Simulation summary

crystal; symmetry; theory; volume per atom [Å³/atom]
trigonal NbSi5C6; No. 156; MS-B86bl; 11.1
monoclinic ScInNb2O8; No. 3; GGA-PBEsol; 11.8